Calculated properties

r²SCAN+U run on LiInMo3O8 (No. 156) finished: swelling with the Li, against the emptied crystal = -2.2 %, mean voltage for removing all the Li = 3.31 V, mean binding energy of the Li = 3.31 eV per atom, energy above rivals with all the Li removed = 129 meV per atom, energy above rivals once emptied of Li = 129 meV per atom
r²SCAN+U run on LiCdVF6 (No. 163) finished: swelling with the Li, against the emptied crystal = 0.4 %, mean voltage for removing all the Li = 4.17 V, mean binding energy of the Li = 4.17 eV per atom, energy above rivals with all the Li removed = -17 meV per atom, energy above rivals once emptied of Li = -17 meV per atom